GaAl3P4 (P-43m), Mo on Al's site, an ordered alloy by r2SCAN (remark: the spin is unsure) → number of singly occupied orbitals in the +1 charge state 2, number of singly occupied orbitals in the -1 charge state 0.0, m_loc(Mo), q = +1, PAW-sphere projection 1.61 μ_B
bare Mo(110) surface, full inhibitor layer of butylphosphonic acid (bound by BuPO3H2 → PC4H10O3* + ½ H2), surface cell area 1.54 nm², 5.9 molecules nm⁻² by RPBE//r2SCAN+rVV10 (remark: r2SCAN+rVV10 missed its lab check on layers' densities and losses) → average reaction energy per molecule -0.29 eV, reaction energy of putting back the most weakly held molecule 2.76 eV
freestanding ZrO₂ membrane with (011) faces and 8 cation layers, derived from the polar oIII polymorph (Pca2_1), polar axis along c, 3 H₂O adsorbed on each surface per 38 Å² cell by one-shot HSE06 on r2SCAN+rVV10 orbitals and geometries (remark: not checked against measurements) → bulk energy of the parent phase with respect to monoclinic P21/c bulk 62.4 meV per cation
reaction between adsorbed Al(CH₃CH(CH₂)CH₃)2 and adsorbed Ta(CH₃)₃Cl₂ yielding Al(CH₃CH(CH₂)CH₃)2Cl and Ta(CH₃)₃Cl adsorbates on aluminum-terminated Al₃Ta(110) by optB88-vdW//rev-vdW-DF2 (remark: the same calculation in rev-vdW-DF2 missed its lab check; an adsorbed state has a lower form, perhaps behind a barrier; a lower minimum lies just before the saddle; further bonds break past the saddle; the top lies below the separated reactants or products) → E_a relative to separately adsorbed reactants -0.58 eV